Relaxed structures from a DFT study of HBr adsorbed on TiN(111), with a full layer of F in the places of the next N

They can include metastable forms and reference structures, such as a clean host or a free molecule. Learned potentials proposed many of the starting structures, and made any amorphous part.

A slab (BrF12HN36O12Ti48), relaxed in r2SCAN+rVV10 with the first 48 atoms held:
110
Lattice="10.3475 0 0 -5.1737 8.9612 0 0 0 26" pbc="T T F"
O 1.725 0 5
O 6.898 0 5
O -0.862 1.494 5
O 4.311 1.494 5
O 1.725 2.987 5
O 6.898 2.987 5
O -0.862 4.481 5
O 4.311 4.481 5
O -3.449 5.974 5
O 1.725 5.974 5
O -0.862 7.468 5
O 4.311 7.468 5
Ti 3.449 0 5.95
Ti 8.623 0 5.95
Ti 0.862 1.494 5.95
Ti 6.036 1.494 5.95
Ti -1.725 2.987 5.95
Ti 3.449 2.987 5.95
Ti 0.862 4.481 5.95
Ti 6.036 4.481 5.95
Ti -1.725 5.974 5.95
Ti 3.449 5.974 5.95
Ti -4.311 7.468 5.95
Ti 0.862 7.468 5.95
N 0 0 7.17
N 5.174 0 7.17
N 2.587 1.494 7.17
N 7.761 1.494 7.17
N 0 2.987 7.17
N 5.174 2.987 7.17
N -2.587 4.481 7.17
N 2.587 4.481 7.17
N 0 5.974 7.17
N 5.174 5.974 7.17
N -2.587 7.468 7.17
N 2.587 7.468 7.17
Ti 1.725 0 8.389
Ti 6.898 0 8.389
Ti -0.862 1.494 8.389
Ti 4.311 1.494 8.389
Ti 1.725 2.987 8.389
Ti 6.898 2.987 8.389
Ti -0.862 4.481 8.389
Ti 4.311 4.481 8.389
Ti -3.449 5.974 8.389
Ti 1.725 5.974 8.389
Ti -0.862 7.468 8.389
Ti 4.311 7.468 8.389
N 3.455 0.001 9.625
N 8.626 0.004 9.635
N 0.861 1.499 9.625
N 6.036 1.494 9.617
N -1.718 2.988 9.625
N 3.452 2.992 9.636
N 0.863 4.481 9.618
N 6.033 4.486 9.625
N -1.722 5.979 9.635
N 3.455 5.976 9.626
N -4.311 7.468 9.617
N 0.861 7.473 9.625
Ti 5.183 0.014 10.872
Ti 2.579 1.481 10.868
Ti 7.747 1.507 10.872
Ti 0.01 3.002 10.873
Ti 5.193 2.982 10.872
Ti 2.573 4.494 10.872
Ti 7.752 4.468 10.865
Ti 0.019 5.969 10.872
Ti 5.183 5.988 10.873
Ti -2.601 7.481 10.873
Ti 2.579 7.455 10.868
Ti -5.155 8.956 10.871
N 6.896 2.985 12.03
N 1.723 5.972 12.032
N -3.45 8.959 12.031
N 6.887 0.006 12.094
N -0.856 1.504 12.113
N 4.322 1.487 12.097
N 1.714 2.993 12.095
N -0.85 4.475 12.097
N 4.319 4.491 12.115
N 6.886 5.98 12.093
N -0.856 7.477 12.113
N 4.322 7.462 12.097
Ti 3.386 0.024 13.181
Ti 0.917 1.451 13.181
Ti 6.067 1.542 13.178
Ti 3.435 2.968 13.173
Ti 8.559 3.011 13.178
Ti 6.092 4.44 13.181
Ti 0.896 4.53 13.182
Ti -1.739 5.956 13.168
Ti 3.385 5.998 13.182
Ti 0.918 7.427 13.181
Ti -4.281 7.517 13.178
Ti 3.436 8.942 13.172
F 0 2.987 14.344
F 5.177 0.006 14.351
F 10.329 0.01 14.431
F 7.781 1.487 14.436
F 5.158 2.999 14.432
F 2.61 4.47 14.436
F -0.024 5.99 14.426
F 5.179 5.979 14.353
F -2.566 7.454 14.436
F 2.602 1.514 14.478
F -2.567 4.504 14.501
F 2.601 7.49 14.479
H -1.547 4.456 16.522
Br -0.511 4.293 17.479

A slab (BrF12HN36O12Ti48), relaxed in r2SCAN+rVV10 with the first 48 atoms held:
110
Lattice="10.3475 0 0 -5.1737 8.9612 0 0 0 26" pbc="T T F"
O 1.725 0 5
O 6.898 0 5
O -0.862 1.494 5
O 4.311 1.494 5
O 1.725 2.987 5
O 6.898 2.987 5
O -0.862 4.481 5
O 4.311 4.481 5
O -3.449 5.974 5
O 1.725 5.974 5
O -0.862 7.468 5
O 4.311 7.468 5
Ti 3.449 0 5.95
Ti 8.623 0 5.95
Ti 0.862 1.494 5.95
Ti 6.036 1.494 5.95
Ti -1.725 2.987 5.95
Ti 3.449 2.987 5.95
Ti 0.862 4.481 5.95
Ti 6.036 4.481 5.95
Ti -1.725 5.974 5.95
Ti 3.449 5.974 5.95
Ti -4.311 7.468 5.95
Ti 0.862 7.468 5.95
N 0 0 7.17
N 5.174 0 7.17
N 2.587 1.494 7.17
N 7.761 1.494 7.17
N 0 2.987 7.17
N 5.174 2.987 7.17
N -2.587 4.481 7.17
N 2.587 4.481 7.17
N 0 5.974 7.17
N 5.174 5.974 7.17
N -2.587 7.468 7.17
N 2.587 7.468 7.17
Ti 1.725 0 8.389
Ti 6.898 0 8.389
Ti -0.862 1.494 8.389
Ti 4.311 1.494 8.389
Ti 1.725 2.987 8.389
Ti 6.898 2.987 8.389
Ti -0.862 4.481 8.389
Ti 4.311 4.481 8.389
Ti -3.449 5.974 8.389
Ti 1.725 5.974 8.389
Ti -0.862 7.468 8.389
Ti 4.311 7.468 8.389
N 3.455 0.001 9.625
N 8.625 0.005 9.635
N 0.86 1.499 9.625
N 6.036 1.494 9.617
N -1.718 2.988 9.625
N 3.452 2.991 9.635
N 0.863 4.481 9.617
N 6.034 4.487 9.625
N -1.722 5.979 9.635
N 3.455 5.975 9.625
N -4.311 7.468 9.617
N 0.86 7.474 9.625
Ti 5.182 0.015 10.873
Ti 2.579 1.481 10.868
Ti 7.747 1.507 10.872
Ti 0.009 3.002 10.873
Ti 5.192 2.982 10.872
Ti 2.574 4.494 10.872
Ti 7.753 4.468 10.867
Ti 0.018 5.969 10.872
Ti 5.182 5.989 10.873
Ti -2.601 7.481 10.873
Ti 2.579 7.455 10.867
Ti -5.155 8.956 10.873
N 1.724 0 12.029
N 6.898 2.983 12.029
N 1.721 5.972 12.03
N 6.886 0.006 12.095
N -0.857 1.504 12.115
N 4.322 1.487 12.095
N 1.714 2.993 12.095
N -0.851 4.473 12.095
N 4.318 4.492 12.116
N 6.887 5.98 12.097
N -0.856 7.478 12.115
N 4.323 7.461 12.097
Ti 3.385 0.025 13.182
Ti 0.916 1.451 13.182
Ti 6.064 1.544 13.178
Ti 3.437 2.966 13.172
Ti 8.559 3.014 13.182
Ti 6.092 4.434 13.178
Ti 0.891 4.53 13.178
Ti -1.736 5.952 13.172
Ti 3.381 6 13.178
Ti 0.917 7.426 13.182
Ti -4.279 7.523 13.177
Ti 3.435 8.94 13.172
F 5.177 0.005 14.352
F 10.324 0.013 14.427
F 7.779 1.484 14.432
F 0.003 2.993 14.352
F 5.156 3.002 14.435
F 2.608 4.472 14.435
F -0.018 5.985 14.432
F 5.175 5.976 14.368
F -2.564 7.454 14.428
F 2.6 1.517 14.479
F -2.579 4.504 14.482
F 2.603 7.487 14.482
H 5.492 6.518 16.466
Br 5.983 7.376 17.487

A slab (BrF12HN36O12Ti48), relaxed in r2SCAN+rVV10 with the first 48 atoms held:
110
Lattice="10.3475 0 0 -5.1737 8.9612 0 0 0 26" pbc="T T F"
O 1.725 0 5
O 6.898 0 5
O -0.862 1.494 5
O 4.311 1.494 5
O 1.725 2.987 5
O 6.898 2.987 5
O -0.862 4.481 5
O 4.311 4.481 5
O -3.449 5.974 5
O 1.725 5.974 5
O -0.862 7.468 5
O 4.311 7.468 5
Ti 3.449 0 5.95
Ti 8.623 0 5.95
Ti 0.862 1.494 5.95
Ti 6.036 1.494 5.95
Ti -1.725 2.987 5.95
Ti 3.449 2.987 5.95
Ti 0.862 4.481 5.95
Ti 6.036 4.481 5.95
Ti -1.725 5.974 5.95
Ti 3.449 5.974 5.95
Ti -4.311 7.468 5.95
Ti 0.862 7.468 5.95
N 0 0 7.17
N 5.174 0 7.17
N 2.587 1.494 7.17
N 7.761 1.494 7.17
N 0 2.987 7.17
N 5.174 2.987 7.17
N -2.587 4.481 7.17
N 2.587 4.481 7.17
N 0 5.974 7.17
N 5.174 5.974 7.17
N -2.587 7.468 7.17
N 2.587 7.468 7.17
Ti 1.725 0 8.389
Ti 6.898 0 8.389
Ti -0.862 1.494 8.389
Ti 4.311 1.494 8.389
Ti 1.725 2.987 8.389
Ti 6.898 2.987 8.389
Ti -0.862 4.481 8.389
Ti 4.311 4.481 8.389
Ti -3.449 5.974 8.389
Ti 1.725 5.974 8.389
Ti -0.862 7.468 8.389
Ti 4.311 7.468 8.389
N 3.452 0.005 9.635
N 8.629 0.001 9.625
N 0.862 1.494 9.617
N 6.034 1.5 9.626
N -1.722 2.992 9.635
N 3.455 2.988 9.624
N 0.86 4.487 9.625
N 6.036 4.481 9.617
N -1.719 5.975 9.625
N 3.451 5.979 9.635
N -4.314 7.474 9.625
N 0.863 7.469 9.617
Ti 0.007 0.016 10.873
Ti 2.573 1.508 10.871
Ti 7.754 1.48 10.867
Ti 0.018 2.982 10.873
Ti 5.181 3.003 10.874
Ti 2.581 4.467 10.868
Ti 7.747 4.495 10.872
Ti 0.007 5.99 10.872
Ti 5.193 5.968 10.87
Ti -2.593 7.454 10.868
Ti 2.574 7.482 10.873
Ti 0.018 8.956 10.873
N 1.724 2.985 12.032
N 6.898 5.971 12.032
N 1.724 8.959 12.033
N 1.714 0.007 12.095
N -0.852 1.487 12.094
N 4.316 1.504 12.115
N 6.887 2.994 12.097
N -0.857 4.491 12.115
N 4.322 4.473 12.092
N 1.713 5.981 12.095
N -0.852 7.461 12.093
N 4.316 7.479 12.115
Ti 8.56 0.029 13.184
Ti 0.888 1.545 13.178
Ti 6.089 1.451 13.182
Ti 3.386 3.013 13.181
Ti 8.613 2.963 13.173
Ti 0.915 4.439 13.181
Ti 6.061 4.531 13.177
Ti -1.786 6.001 13.18
Ti 3.437 5.95 13.167
Ti -4.259 7.427 13.177
Ti 0.886 7.519 13.178
Ti -1.735 8.939 13.173
F 0.007 0.005 14.346
F 5.154 0.013 14.436
F 2.605 1.484 14.43
F -0.018 3.001 14.435
F 5.176 2.995 14.354
F -2.571 4.472 14.43
F 0.002 5.979 14.353
F 2.604 7.451 14.424
F 7.77 1.518 14.481
F 2.602 4.505 14.481
F 5.152 5.989 14.455
F -2.58 7.488 14.48
H 4.707 6.767 16.487
Br 4.327 7.705 17.484

A slab (BrF12HN36O12Ti48), relaxed in r2SCAN+rVV10 with the first 48 atoms held:
110
Lattice="10.3475 0 0 -5.1737 8.9612 0 0 0 26" pbc="T T F"
O 1.725 0 5
O 6.898 0 5
O -0.862 1.494 5
O 4.311 1.494 5
O 1.725 2.987 5
O 6.898 2.987 5
O -0.862 4.481 5
O 4.311 4.481 5
O -3.449 5.974 5
O 1.725 5.974 5
O -0.862 7.468 5
O 4.311 7.468 5
Ti 3.449 0 5.95
Ti 8.623 0 5.95
Ti 0.862 1.494 5.95
Ti 6.036 1.494 5.95
Ti -1.725 2.987 5.95
Ti 3.449 2.987 5.95
Ti 0.862 4.481 5.95
Ti 6.036 4.481 5.95
Ti -1.725 5.974 5.95
Ti 3.449 5.974 5.95
Ti -4.311 7.468 5.95
Ti 0.862 7.468 5.95
N 0 0 7.17
N 5.174 0 7.17
N 2.587 1.494 7.17
N 7.761 1.494 7.17
N 0 2.987 7.17
N 5.174 2.987 7.17
N -2.587 4.481 7.17
N 2.587 4.481 7.17
N 0 5.974 7.17
N 5.174 5.974 7.17
N -2.587 7.468 7.17
N 2.587 7.468 7.17
Ti 1.725 0 8.389
Ti 6.898 0 8.389
Ti -0.862 1.494 8.389
Ti 4.311 1.494 8.389
Ti 1.725 2.987 8.389
Ti 6.898 2.987 8.389
Ti -0.862 4.481 8.389
Ti 4.311 4.481 8.389
Ti -3.449 5.974 8.389
Ti 1.725 5.974 8.389
Ti -0.862 7.468 8.389
Ti 4.311 7.468 8.389
N 3.455 0.001 9.625
N 8.626 0.005 9.635
N 0.86 1.499 9.625
N 6.037 1.494 9.617
N -1.719 2.988 9.625
N 3.452 2.992 9.635
N 0.863 4.481 9.617
N 6.034 4.486 9.625
N -1.722 5.979 9.635
N 3.455 5.975 9.625
N -4.311 7.468 9.617
N 0.861 7.474 9.625
Ti 5.183 0.015 10.873
Ti 2.579 1.481 10.867
Ti 7.747 1.507 10.872
Ti 0.008 3.002 10.873
Ti 5.192 2.982 10.872
Ti 2.572 4.494 10.872
Ti 7.753 4.468 10.867
Ti 0.018 5.97 10.872
Ti 5.182 5.99 10.873
Ti -2.601 7.482 10.871
Ti 2.579 7.455 10.868
Ti -5.155 8.956 10.873
N 6.897 2.985 12.032
N 1.723 5.972 12.032
N -3.451 8.959 12.033
N 6.888 0.006 12.095
N -0.857 1.503 12.115
N 4.322 1.488 12.093
N 1.714 2.994 12.095
N -0.852 4.473 12.093
N 4.317 4.49 12.114
N 6.887 5.981 12.095
N -0.857 7.478 12.114
N 4.322 7.462 12.094
Ti 3.389 0.029 13.178
Ti 0.915 1.453 13.181
Ti 6.064 1.544 13.178
Ti 3.437 2.965 13.173
Ti 8.559 3.013 13.181
Ti 6.089 4.438 13.181
Ti 0.89 4.53 13.178
Ti -1.735 5.95 13.168
Ti 3.386 6 13.181
Ti 0.916 7.426 13.181
Ti -4.287 7.517 13.177
Ti 3.437 8.939 13.174
F 5.176 5.975 14.344
F 5.175 0.005 14.355
F 10.33 0.017 14.429
F 7.778 1.485 14.432
F 0.002 2.993 14.352
F 5.156 2.999 14.433
F 2.605 4.471 14.432
F -0.021 5.987 14.434
F -2.562 7.458 14.447
F 2.599 1.511 14.482
F -2.575 4.507 14.482
F 2.596 7.489 14.48
H -3.21 7.338 16.567
Br 6.056 7.265 17.485

A slab (BrF12HN36O12Ti48), relaxed in rev-vdW-DF2 with the first 48 atoms held:
110
Lattice="10.362 0 0 -5.181 8.9737 0 0 0 26.0364" pbc="T T F"
O 1.727 0 5.007
O 6.908 0 5.007
O -0.863 1.496 5.007
O 4.317 1.496 5.007
O 1.727 2.991 5.007
O 6.908 2.991 5.007
O -0.863 4.487 5.007
O 4.317 4.487 5.007
O -3.454 5.982 5.007
O 1.727 5.982 5.007
O -0.863 7.479 5.007
O 4.317 7.479 5.007
Ti 3.454 0 5.958
Ti 8.635 0 5.958
Ti 0.863 1.496 5.958
Ti 6.045 1.496 5.958
Ti -1.727 2.991 5.958
Ti 3.454 2.991 5.958
Ti 0.863 4.487 5.958
Ti 6.045 4.487 5.958
Ti -1.727 5.982 5.958
Ti 3.454 5.982 5.958
Ti -4.317 7.479 5.958
Ti 0.863 7.479 5.958
N 0 0 7.18
N 5.181 0 7.18
N 2.591 1.496 7.18
N 7.772 1.496 7.18
N 0 2.991 7.18
N 5.181 2.991 7.18
N -2.591 4.487 7.18
N 2.591 4.487 7.18
N 0 5.982 7.18
N 5.181 5.982 7.18
N -2.591 7.479 7.18
N 2.591 7.479 7.18
Ti 1.727 0 8.401
Ti 6.908 0 8.401
Ti -0.863 1.496 8.401
Ti 4.317 1.496 8.401
Ti 1.727 2.991 8.401
Ti 6.908 2.991 8.401
Ti -0.863 4.487 8.401
Ti 4.317 4.487 8.401
Ti -3.454 5.982 8.401
Ti 1.727 5.982 8.401
Ti -0.863 7.479 8.401
Ti 4.317 7.479 8.401
N 3.456 0.004 9.647
N 8.64 0.001 9.639
N 0.864 1.496 9.633
N 6.043 1.501 9.639
N -1.725 2.995 9.647
N 3.459 2.992 9.639
N 0.862 4.492 9.639
N 6.045 4.487 9.633
N -1.722 5.983 9.639
N 3.456 5.987 9.647
N -4.319 7.483 9.639
N 0.864 7.479 9.633
Ti 0.005 0.013 10.887
Ti 2.579 1.507 10.884
Ti 7.766 1.485 10.881
Ti 0.014 2.987 10.885
Ti 5.187 3.004 10.887
Ti 2.586 4.476 10.88
Ti 7.761 4.498 10.884
Ti 0.006 5.995 10.886
Ti 5.196 5.978 10.883
Ti -2.595 7.467 10.881
Ti 2.58 7.49 10.885
Ti 0.014 8.969 10.885
N 1.719 0.005 12.108
N -0.856 1.491 12.107
N 4.321 1.504 12.127
N 1.727 2.99 12.06
N 6.9 2.996 12.109
N -0.859 4.495 12.127
N 4.326 4.482 12.106
N 1.718 5.988 12.108
N 6.908 5.981 12.06
N -0.856 7.473 12.107
N 4.321 7.486 12.127
N 1.727 8.972 12.06
Ti 8.586 0.023 13.199
Ti 0.884 1.536 13.195
Ti 6.086 1.462 13.198
Ti 3.405 3.013 13.197
Ti 8.626 2.971 13.193
Ti 0.905 4.454 13.197
Ti 6.065 4.524 13.193
Ti -1.775 6.004 13.197
Ti 3.443 5.963 13.188
Ti -4.275 7.448 13.193
Ti 0.882 7.518 13.195
Ti -1.736 8.954 13.193
F 0.006 0.004 14.395
F 5.184 2.998 14.402
F 0.002 5.987 14.4
F 5.168 0.011 14.466
F 2.605 1.49 14.461
F 7.778 1.512 14.501
F -0.012 3.002 14.466
F -2.579 4.482 14.463
F 2.601 4.504 14.502
F 5.169 5.992 14.482
F -2.587 7.491 14.502
F 2.603 7.468 14.456
H 4.797 6.643 16.618
Br 4.385 7.571 17.631

A slab (BrF12HN36O12Ti48), relaxed in vdW-DF2 with the first 48 atoms held:
110
Lattice="10.6041 0 0 -5.3021 9.1834 0 0 0 26.6448" pbc="T T F"
O 1.768 0 5.124
O 7.069 0 5.124
O -0.883 1.531 5.124
O 4.418 1.531 5.124
O 1.768 3.061 5.124
O 7.069 3.061 5.124
O -0.883 4.592 5.124
O 4.418 4.592 5.124
O -3.535 6.122 5.124
O 1.768 6.122 5.124
O -0.883 7.653 5.124
O 4.418 7.653 5.124
Ti 3.534 0 6.098
Ti 8.837 0 6.098
Ti 0.883 1.531 6.098
Ti 6.186 1.531 6.098
Ti -1.768 3.061 6.098
Ti 3.534 3.061 6.098
Ti 0.883 4.592 6.098
Ti 6.186 4.592 6.098
Ti -1.768 6.122 6.098
Ti 3.534 6.122 6.098
Ti -4.418 7.653 6.098
Ti 0.883 7.653 6.098
N 0 0 7.348
N 5.302 0 7.348
N 2.651 1.531 7.348
N 7.953 1.531 7.348
N 0 3.061 7.348
N 5.302 3.061 7.348
N -2.651 4.592 7.348
N 2.651 4.592 7.348
N 0 6.122 7.348
N 5.302 6.122 7.348
N -2.651 7.653 7.348
N 2.651 7.653 7.348
Ti 1.768 0 8.597
Ti 7.069 0 8.597
Ti -0.883 1.531 8.597
Ti 4.418 1.531 8.597
Ti 1.768 3.061 8.597
Ti 7.069 3.061 8.597
Ti -0.883 4.592 8.597
Ti 4.418 4.592 8.597
Ti -3.535 6.122 8.597
Ti 1.768 6.122 8.597
Ti -0.883 7.653 8.597
Ti 4.418 7.653 8.597
N 3.536 0.004 9.868
N 8.84 0.001 9.861
N 0.884 1.532 9.856
N 6.184 1.535 9.862
N -1.766 3.065 9.868
N 3.539 3.062 9.861
N 0.882 4.596 9.862
N 6.186 4.592 9.856
N -1.763 6.123 9.86
N 3.536 6.126 9.868
N -4.42 7.657 9.862
N 0.884 7.654 9.856
Ti 0.004 0.012 11.139
Ti 2.641 1.541 11.137
Ti 7.949 1.521 11.133
Ti 0.013 3.057 11.138
Ti 5.306 3.073 11.14
Ti 2.647 4.582 11.133
Ti 7.943 4.603 11.137
Ti 0.005 6.134 11.139
Ti 5.316 6.117 11.135
Ti -2.655 7.643 11.134
Ti 2.641 7.664 11.138
Ti 0.013 9.179 11.137
N 1.762 0.005 12.392
N -0.877 1.527 12.388
N 4.421 1.536 12.407
N 1.767 3.06 12.357
N 7.064 3.066 12.393
N -0.881 4.598 12.407
N 4.425 4.588 12.388
N 1.761 6.127 12.392
N 7.069 6.12 12.357
N -0.878 7.649 12.388
N 4.42 7.659 12.407
N 1.767 9.181 12.357
Ti 8.799 0.022 13.503
Ti 6.22 1.504 13.501
Ti 0.896 1.562 13.499
Ti 8.831 3.042 13.497
Ti 3.497 3.081 13.5
Ti 0.918 4.567 13.501
Ti 6.199 4.621 13.497
Ti -1.804 6.142 13.5
Ti 3.526 6.103 13.492
Ti -4.384 7.63 13.496
Ti 0.894 7.684 13.499
Ti -1.773 9.166 13.497
F 0.006 0.004 14.715
F 5.304 3.066 14.723
F 0.001 6.125 14.722
F 5.292 0.009 14.774
F 2.662 1.528 14.766
F 7.957 1.544 14.805
F -0.009 3.071 14.774
F -2.643 4.589 14.767
F 2.659 4.606 14.806
F 5.293 6.13 14.789
F 2.658 7.644 14.759
F -2.65 7.662 14.804
H 4.905 6.824 16.965
Br 4.434 7.804 17.907
